formula  symmetry  case  experiment  functional  remark  result
Hf4AlN3  P63/mmc  -  -  DFT-PBE  -  N(E) within ~0.4 eV of EF 0.244 states/eV per atom
Ta6WGe7  C2/m  -  -  DFT-r2SCAN  -  N(E) within ~0.4 eV of EF 0.522 states/eV per atom
BaPb3  R-3m  +0.75% [0001]/[11-20] shear strain  -  DFT-r2SCAN  -  N(E) within ~0.4 eV of EF 0.478 states/eV per atom; E_strain 0.114 meV/atom; τ_shear 0.139 GPa
NbSnO4  P2/c  -  -  DFT-PBE  -  N(E) within ~0.4 eV of EF 0.276 states/eV per atom
Re2MoO9  P4/mmm  -  -  RPBE  doubtful  N(E) within ~0.4 eV of EF 0.175 states/eV per atom
IrO2  Pa-3  -  -  DFT (LDA)  -  N(E) within ~0.4 eV of EF 0.621 states/eV per atom
Ti2Pt3Se10  P-3m1  (0001) plane strained biaxially by +1.2%  -  PBE+D3(BJ)  doubtful  N(E) within ~0.4 eV of EF 0.313 states/eV per atom
Ti3TaCo12  R-3m  under biaxial strain of +2.4% in the (0001) plane, other dimensions fixed  -  optB86b-vdW  -  N(E) within ~0.4 eV of EF 1.280 states/eV per atom
Be2Mn  P63/mmc  +0.8% biaxial strain in the (0001) plane  -  DFT-PBE  -  N(E) within ~0.4 eV of EF 0.677 states/eV per atom; E_strain 1.419 meV/atom; avg. in-plane stress (+ = tension) 3.514 GPa
B2 MnPd  Pm-3m  -  MnPd (P4/mmm): ordered moment = 4.4 μB (for Mn, neutron diffraction)  PW91  -  N(E) within ~0.4 eV of EF 0.599 states/eV per atom; maximum spin magnetic moment on a single atom 3.793 Bohr magnetons
ordered Hf0.25Zr0.75N  P-3m1  at 8 GPa  -  DFT-PBEsol  -  N(E) within ~0.4 eV of EF 0.251 states/eV per atom
WMo2ReS8  Pmm2  -  -  optB88-vdW  doubtful: the average over energy may be far from the value at the Fermi level itself, and can even change the other way  N(E) within ~0.4 eV of EF 0.237 states/eV per atom
FePt3  P4/mmm  -  FePt3 (Cu3Au type, Pm-3m): ordered moment = 3.3 μB (for Fe, atomically ordered, neutron diffraction)  SCAN  -  N(E) within ~0.4 eV of EF 0.658 states/eV per atom; maximum spin magnetic moment on a single atom 3.571 Bohr magnetons
ZrHf5C6  C2/m  -  -  DFT-r2SCAN  -  N(E) within ~0.4 eV of EF 0.125 states/eV per atom
TiNb2N3  C2/m  under biaxial strain of +1.5% in the (001) plane, other dimensions fixed  -  DFT-PBEsol  -  N(E) within ~0.4 eV of EF 0.458 states/eV per atom; E_strain 10.62 meV/atom; avg. in-plane stress (+ = tension) 10.69 GPa
TaHfW2N4  Pmm2  Pmm2 order with 67% unlike pairs  -  DFT-PBEsol  -  N(E) within ~0.4 eV of EF 0.247 states/eV per atom; energy per atom referenced to the Pmm2-ordered phase with 44% unlike pairs -21.83 meV/atom
PtCo2NiSi8  P4/mmm  at 4 GPa  -  DFT-PBE  -  N(E) within ~0.4 eV of EF 0.222 states/eV per atom
W3NbSe3Te5  Pm  -  -  r²SCAN+D3(BJ)  -  N(E) within ~0.4 eV of EF 0.300 states/eV per atom
Ca2TaO4  Cmce  in the unit cell of Ca2RuO4  -  DFT-PBEsol  -  N(E) within ~0.4 eV of EF 0.316 states/eV per atom
TaBi2SbO10  P4mm  -  -  DFT-PBEsol  -  N(E) within ~0.4 eV of EF 0.237 states/eV per atom
MnB2  P6/mmm  +0.8% biaxial strain in the (0001) plane  unstrained MnB2 (P6/mmm): ordered moment = 2.6 μB (for Mn, 77 K)  DFT-r2SCAN  -  N(E) within ~0.4 eV of EF 0.138 states/eV per atom; maximum spin magnetic moment on a single atom 2.827 Bohr magnetons
YMn2Al3  P6/mmm  -  -  DFT (LDA)  -  N(E) within ~0.4 eV of EF 0.958 states/eV per atom; spin polarization P close to the Fermi level -25.65 %; maximum spin magnetic moment on a single atom 2.128 Bohr magnetons
ordered TiS0.25Te1.75  P3m1  in the unit cell of Mo4STe7  -  MS2  -  N(E) within ~0.4 eV of EF 0.750 states/eV per atom
W5Ge4Si6  Cm  +2% biaxial strain in the (001) plane  -  DFT-PBEsol  -  N(E) within ~0.4 eV of EF 0.190 states/eV per atom; E_strain 16.71 meV/atom; avg. in-plane stress (+ = tension) 9.132 GPa